Q: What does DFT-r2SCAN give for the Cr_i defect in beta-Si3N4 (P63/m) (remark: a lower state may be missing)?
A: The number of unpaired electrons in the +3 charge state is 3, the number of unpaired electrons in the +2 charge state is 4, the number of unpaired electrons in the +1 charge state is 5, the m_loc(Cr), q = +3, PAW-sphere projection is 2.91 μB, the m_loc(Cr), q = +2, PAW-sphere projection is 3.40 μB and the m_loc(Cr), q = +1, PAW-sphere projection is 3.86 μB.

Task: estimate the DFT-r2SCAN result for the B_O defect in ZrHfO4 (P21) (an ordered alloy, on the 2a site with 2 Zr + 1 Hf + 1 O neighbours at a mean 2.21 Å).
Answer: number of unpaired electrons in the +3 charge state 0.0, number of unpaired electrons in the +2 charge state 1, number of unpaired electrons in the +1 charge state 0.0, number of unpaired electrons in the 0 charge state 1, number of unpaired electrons in the -1 charge state 0.0 and number of unpaired electrons in the -3 charge state 0.0

Task: estimate the DFT-r2SCAN result for Pd on Zr's site in ZrO2 (P42/nmc) (remark: the spin is unsure).
Answer: number of unpaired electrons in the +6 charge state 2, number of unpaired electrons in the +3 charge state 1, number of unpaired electrons in the +2 charge state 0.0, number of unpaired electrons in the 0 charge state 0.0, number of unpaired electrons in the -2 charge state 0.0 and number of unpaired electrons in the -3 charge state 1

Q: What does DFT-r2SCAN give for interstitial Ta in zinc-blende ZnSe (F-43m) (remark: the spin is unsure; a lower state may be missing)?
A: The number of unpaired electrons in the +3 charge state is 2, the number of unpaired electrons in the +2 charge state is 3, the number of unpaired electrons in the +1 charge state is 2, the m_loc(Ta), q = +3, PAW-sphere projection is 1.21 μB, the m_loc(Ta), q = +2, PAW-sphere projection is 1.69 μB and the m_loc(Ta), q = +1, PAW-sphere projection is 1.17 μB.

Task: estimate the DFT-r2SCAN result for interstitial Ni in ferroelectric LiTaO3 (R3c) (remark: a lower state may be missing).
Answer: number of unpaired electrons in the +4 charge state 0.0, number of unpaired electrons in the +3 charge state 1, number of unpaired electrons in the +2 charge state 2, number of unpaired electrons in the 0 charge state 0.0, m_loc(Ni), q = +3, PAW-sphere projection 0.83 μB and m_loc(Ni), q = +2, PAW-sphere projection 1.58 μB

Q: What does r2SCAN+rVV10 give for Si on Se's site in cristobalite-like GeSe2 (I-42d)?
A: The number of unpaired electrons in the +2 charge state is 0.0, the number of unpaired electrons in the +1 charge state is 1, the number of unpaired electrons in the 0 charge state is 0.0, the number of unpaired electrons in the -1 charge state is 1, the number of unpaired electrons in the -2 charge state is 0.0 and the m_loc(Si), q = +1, PAW-sphere projection is 0.20 μB.

Task: estimate the DFT-r2SCAN result for Sb on Al's site in YAl3N4 (Cm) (an ordered alloy, on the 2a site with 4 N neighbours at a mean 1.96 Å).
Answer: number of unpaired electrons in the +2 charge state 0.0, number of unpaired electrons in the +1 charge state 1, number of unpaired electrons in the 0 charge state 0.0, number of unpaired electrons in the -2 charge state 0.0 and m_loc(Sb), q = +1, PAW-sphere projection 0.13 μB

Task: estimate the DFT-r2SCAN result for the Mo_i defect in ζ-Nb2O5 (remark: the spin is unsure; a lower state may be missing).
Answer: number of unpaired electrons in the +6 charge state 0.0, number of unpaired electrons in the +1 charge state 1, number of unpaired electrons in the 0 charge state 0.0 and m_loc(Mo), q = +1, PAW-sphere projection 0.77 μB

Q: What does DFT-r2SCAN give for the As_O defect in α-Al2O3?
A: The number of unpaired electrons in the +5 charge state is 0.0, the number of unpaired electrons in the +3 charge state is 0.0, the number of unpaired electrons in the +1 charge state is 0.0, the number of unpaired electrons in the 0 charge state is 1, the number of unpaired electrons in the -1 charge state is 0.0 and the m_loc(As), q = 0, PAW-sphere projection is 0.39 μB.

Task: estimate the DFT-r2SCAN result for Sb on Ga's site in wurtzite GaN (P63mc).
Answer: number of unpaired electrons in the +2 charge state 0.0, number of unpaired electrons in the +1 charge state 1, number of unpaired electrons in the 0 charge state 0.0 and m_loc(Sb), q = +1, PAW-sphere projection 0.12 μB

Task: estimate the r2SCAN+rVV10 result for interstitial Ta in monoclinic As2Se3 (P21/c) (remark: the spin is unsure; a lower state may be missing).
Answer: number of unpaired electrons in the +4 charge state 1, number of unpaired electrons in the +1 charge state 0.0, number of unpaired electrons in the -1 charge state 0.0, number of unpaired electrons in the -2 charge state 1, m_loc(Ta), q = +4, PAW-sphere projection 0.50 μB and m_loc(Ta), q = -2, PAW-sphere projection 0.17 μB

Task: estimate the DFT-r2SCAN result for the F_i defect in BN (F-43m) (remark: the spin is unsure; a lower state may be missing).
Answer: number of unpaired electrons in the +1 charge state 0.0, number of unpaired electrons in the 0 charge state 1, number of unpaired electrons in the -1 charge state 0.0 and m_loc(F), q = 0, PAW-sphere projection 0.13 μB

Task: estimate the DFT-r2SCAN result for N on O's site in rutile SnO2 (P42/mnm).
Answer: number of unpaired electrons in the 0 charge state 1, number of unpaired electrons in the -1 charge state 0.0 and m_loc(N), q = 0, PAW-sphere projection 0.61 μB

Q: What does DFT-r2SCAN give for the Mn_Si defect in Si2ON2 (Cmc21)?
A: The number of unpaired electrons in the +1 charge state is 2, the number of unpaired electrons in the 0 charge state is 3, the number of unpaired electrons in the -1 charge state is 4, the number of unpaired electrons in the -2 charge state is 5, the m_loc(Mn), q = +1, PAW-sphere projection is 1.81 μB and the m_loc(Mn), q = 0, PAW-sphere projection is 2.69 μB.

Q: What does DFT-r2SCAN give for the B_Ge defect in α-quartz GeO2 (P3121)?
A: The number of unpaired electrons in the +1 charge state is 0.0, the number of unpaired electrons in the 0 charge state is 1 and the number of unpaired electrons in the -1 charge state is 0.0.

Task: estimate the DFT-r2SCAN result for interstitial Ti in beta-Ga2O3 (C2/m) (remark: the spin is unsure; a lower state may be missing).
Answer: number of unpaired electrons in the +4 charge state 0.0, number of unpaired electrons in the +3 charge state 1, number of unpaired electrons in the +2 charge state 0.0 and m_loc(Ti), q = +3, PAW-sphere projection 0.80 μB

Task: estimate the r2SCAN+rVV10 result for the C_O defect in alpha-SnO (P4/nmm).
Answer: number of unpaired electrons in the -1 charge state 1, number of unpaired electrons in the -2 charge state 0.0 and m_loc(C), q = -1, PAW-sphere projection 0.09 μB

Q: What does DFT-r2SCAN give for the Br_Ge defect in GeSi3 (P-4m2) (an ordered alloy)?
A: The number of unpaired electrons in the +1 charge state is 0.0, the number of unpaired electrons in the 0 charge state is 1 and the m_loc(Br), q = 0, PAW-sphere projection is 0.04 μB.

Task: estimate the DFT-r2SCAN result for the O_C defect in 3C-SiC.
Answer: number of unpaired electrons in the +2 charge state 0.0, number of unpaired electrons in the +1 charge state 1 and m_loc(O), q = +1, PAW-sphere projection 0.02 μB

Q: What does DFT-r2SCAN give for the Mg_Ga defect in Al7GaN8 (Cm) (an ordered alloy)?
A: The number of unpaired electrons in the 0 charge state is 1 and the number of unpaired electrons in the -1 charge state is 0.0.

Task: estimate the DFT-r2SCAN result for interstitial Na in YAG (Y3Al5O12) (Ia-3d) (remark: a lower state may be missing).
Answer: number of unpaired electrons in the +1 charge state 0.0 and number of unpaired electrons in the 0 charge state 1

Q: What does DFT-r2SCAN give for interstitial F in Si2CN4 (Aea2) (remark: the spin is unsure; a lower state may be missing)?
A: The number of unpaired electrons in the -1 charge state is 0.0.

Task: estimate the r2SCAN+rVV10 result for the Si_Se defect in hexagonal CdSe (remark: the spin is unsure).
Answer: number of unpaired electrons in the +4 charge state 0.0, number of unpaired electrons in the +3 charge state 1, number of unpaired electrons in the +2 charge state 0.0, number of unpaired electrons in the -1 charge state 1, m_loc(Si), q = +3, PAW-sphere projection 0.18 μB and m_loc(Si), q = -1, PAW-sphere projection 0.18 μB

Q: What does DFT-r2SCAN give for the Cr_i defect in cubic Sc2O3 (Ia-3) (remark: a lower state may be missing)?
A: The number of unpaired electrons in the +5 charge state is 1, the number of unpaired electrons in the +4 charge state is 2, the number of unpaired electrons in the +3 charge state is 3, the number of unpaired electrons in the +2 charge state is 2, the number of unpaired electrons in the +1 charge state is 1 and the number of unpaired electrons in the 0 charge state is 0.0.

Task: estimate the r2SCAN+rVV10 result for P on S's site in wurtzite CdS (P63mc).
Answer: number of unpaired electrons in the +3 charge state 0.0, number of unpaired electrons in the 0 charge state 1 and number of unpaired electrons in the -1 charge state 0.0

Task: estimate the DFT-r2SCAN result for the B_Hf defect in HfO2 (Pca21).
Answer: number of unpaired electrons in the +3 charge state 0.0, number of unpaired electrons in the +2 charge state 1, number of unpaired electrons in the +1 charge state 0.0, number of unpaired electrons in the 0 charge state 1, number of unpaired electrons in the -1 charge state 0.0 and m_loc(B), q = +2, PAW-sphere projection -0.01 μB

Q: What does DFT-r2SCAN give for the Fe_Al defect in wurtzite AlN?
A: The number of unpaired electrons in the +2 charge state is 3, the number of unpaired electrons in the +1 charge state is 4, the number of unpaired electrons in the 0 charge state is 5, the number of unpaired electrons in the -1 charge state is 4, the m_loc(Fe), q = +2, PAW-sphere projection is 2.67 μB and the m_loc(Fe), q = +1, PAW-sphere projection is 3.35 μB.

Q: What does DFT-r2SCAN give for the Cl_i defect in Al7BN8 (Cm) (an ordered alloy) (remark: the spin is unsure; a lower state may be missing)?
A: The number of unpaired electrons in the -1 charge state is 0.0.

Q: What does DFT-r2SCAN give for the W_i defect in cubic GaP (remark: the spin is unsure; a lower state may be missing)?
A: The number of unpaired electrons in the +2 charge state is 2, the number of unpaired electrons in the +1 charge state is 1, the number of unpaired electrons in the 0 charge state is 0.0, the m_loc(W), q = +2, PAW-sphere projection is 1.27 μB and the m_loc(W), q = +1, PAW-sphere projection is 0.65 μB.

Q: What does DFT-r2SCAN give for C on Be's site in wurtzite BeO (P63mc)?
A: The number of unpaired electrons in the +2 charge state is 0.0, the number of unpaired electrons in the 0 charge state is 0.0, the number of unpaired electrons in the -2 charge state is 0.0, the number of unpaired electrons in the -3 charge state is 1, the number of unpaired electrons in the -4 charge state is 0.0 and the m_loc(C), q = -3, PAW-sphere projection is 0.32 μB.

Task: estimate the r2SCAN+rVV10 result for the Au_W defect in 2H-WS2 (P63/mmc) (remark: the spin is unsure).
Answer: number of unpaired electrons in the +1 charge state 0.0, number of unpaired electrons in the 0 charge state 1, number of unpaired electrons in the -1 charge state 0.0 and m_loc(Au), q = 0, PAW-sphere projection 0.03 μB

Q: What does DFT-r2SCAN give for the Pt_Al defect in CuAu-ordered AlGaAs2 (P-4m2) (an ordered alloy) (remark: the spin is unsure)?
A: The number of unpaired electrons in the +2 charge state is 1, the number of unpaired electrons in the -2 charge state is 1, the m_loc(Pt), q = +2, PAW-sphere projection is 0.27 μB and the m_loc(Pt), q = -2, PAW-sphere projection is 0.33 μB.